Computed values

HSE06 hybrid DFT run on orthorhombic BaWNF5 (Pmn21) finished: heat of formation = -2.77 eV/atom
HSE06 hybrid DFT run on orthorhombic InP8N14 (Pmm2) finished: heat of formation = -0.40 eV/atom
r2SCAN meta-GGA run on YTa7O19 (P-6c2) finished: heat of formation = -3.20 eV/atom
HSE06+D3 run on tetragonal Ga2GeTe (I-42d) finished: heat of formation = -0.21 eV/atom
r2SCAN meta-GGA run on hexagonal Mg3SiB4 (P-6m2) finished: heat of formation = -0.09 eV/atom
DFT (PBEsol) run on RbOs2O6 β-pyrochlore finished: heat of formation = -1.28 eV/atom
r2SCAN+rVV10 run on cubic NdHO (F-43m) finished: heat of formation = -2.40 eV/atom
r2SCAN meta-GGA run on orthorhombic Li2BeGeS4 (C2221) finished: heat of formation = -1.05 eV/atom
r2SCAN+rVV10 run on K3V5O14 (P-1) finished: heat of formation = -2.53 eV/atom
r2SCAN meta-GGA run on monoclinic Tl3BiF6 (P21/c) finished: heat of formation = -2.15 eV/atom
r2SCAN+U run on monoclinic Ni5O8 (C2/m) finished: heat of formation = -0.88 eV/atom
r2SCAN meta-GGA run on L12 LaSn3 (Pm-3m) finished: heat of formation = -0.56 eV/atom; vs lab value: formation enthalpy -253 kJ/mol (AuCu3 type, 298 K, calorimetry)
r2SCAN+rVV10 run on tetragonal ZnBeTe2 (P-4m2) finished: heat of formation = -0.48 eV/atom
r2SCAN+rVV10 run on TcBr3 (Pmmn) finished: heat of formation = -0.50 eV/atom
r2SCAN meta-GGA run on Na6NiSi2 (P-3m1) finished: heat of formation = -0.09 eV/atom
r2SCAN+U run on monoclinic MgThV2O8 (Pc) finished: heat of formation = -2.93 eV/atom
r2SCAN meta-GGA run on tetragonal KBa4Be2Ti2B6O18ICl2 (P42nm) finished: heat of formation = -2.90 eV/atom
r2SCANh run on rhombohedral YAgMgTe3 (R3m) finished: heat of formation = -1.12 eV/atom
r2SCAN meta-GGA run on BaZnBr4 (Pnna) finished: heat of formation = -1.80 eV/atom
r2SCAN meta-GGA run on Ta3B2 (P4/mbm) finished: heat of formation = -0.74 eV/atom
r2SCAN+rVV10 run on Ta5Sn2Ge (Cmcm) finished: heat of formation = -0.07 eV/atom
r2SCAN meta-GGA run on triclinic KNa11Al4F24 (P1) finished: heat of formation = -3.40 eV/atom
r2SCAN+rVV10 run on hexagonal HfTeSe (P63mc) finished: heat of formation = -1.25 eV/atom
r2SCAN+rVV10 run on orthorhombic Rb2Te2 (Pbam) finished: heat of formation = -1.03 eV/atom
r2SCAN meta-GGA run on cubic RbTe2O6 (Fd-3m) finished: heat of formation = -1.28 eV/atom
r2SCAN+U run on FeRh15O24 (Pc) finished: heat of formation = -1.02 eV/atom
r2SCAN meta-GGA run on tetragonal V2O (P42/mnm) finished: heat of formation = -1.37 eV/atom; vs lab value: V2O (phase not stated): formation enthalpy -456 kJ/mol
r2SCAN meta-GGA run on rhombohedral Al7Si2P7 (R3m) finished: heat of formation = -0.57 eV/atom
r2SCAN+rVV10 run on monoclinic Sr4Dy4AgCu2AuTe6Se6 (Pm) finished: heat of formation = -1.62 eV/atom
optB86b-vdW run on monoclinic BiRuIrTeSeS (P21) finished: heat of formation = -0.30 eV/atom
r2SCAN+rVV10 run on orthorhombic RbK2InSb2 (Ibam), no spin finished: heat of formation = -0.55 eV/atom
HSEsol run on HfGeS4 (Pnma) finished: heat of formation = -0.99 eV/atom